amorphous indium gallium zinc oxide with an atomic ratio of In:Ga:Zn = 1:1:4, O atom (bonded to 2 In, 1 Ga and 1 Zn; 3.94 Å from the defect) at an O vacancy holding one H (charge -1; as H on metal; the missing O was bonded to 1 Ga and 2 Zn; nearest metals Zn at 1.4 Å, Ga at 1.8 Å, Zn at 2.0 Å, Zn at 3.4 Å and In at 3.6 Å); HSE06 on r2SCAN geometries (remark: such values missed their lab check; a learned potential made the glass; it may ionize in a larger cell; metals trap two of the electrons, and in HSE06 such forms are almost never as stable as charge +1); C_Q (e²qQ/h) of ¹⁷O: 3.78 MHz